DFT results

Formula & System & Theory & Remark & Bader charge of the reacting Si atom at the transition state [e] \\
\hline
amorphous SiO2 with 4.1 OH per nm² & etch step (*O)2Si(OH)2 + H2O(g) → (*O)Si(OH)3 + *OH (H2O breaking the Si-O back bond, with a neighbouring group of the surface as the proton's relay), at a site where one Si atom starts bonded to O at 1.60, O at 1.63, O at 1.64, O at 1.64 Å, 1.45 nm² cell & r²SCAN+rVV10 & one patch of a glass that a learned potential made; one site of one small amorphous model; the surface is metastable, as it has a lower form & 3.33 \\